First-principles data

At the r2SCAN level, Rh4CrMg3 (space group P4/mmm) shows a max. atomic-sphere spin moment ms of 2.67 μB.